Calculated properties

When Bi_Ti substitutional defect in amorphous Ti42Si8N50 (averaged over sites) is calculated with PBEsol on r²SCAN geometries (remark: not checked against measurements; a learned potential made the glass; some hops differ from the host atom's; some hops don't start from their lowest state; only 2 sites gave a value; sites were chosen for an easy hop of the host's atom), the impurity–vacancy binding energy with a neighboring V_Ti (positive values mean attraction) is 0.68 eV and the ΔEa vs Ti self-diffusion, vacancy hop (barrier difference − binding) is -1.46 eV.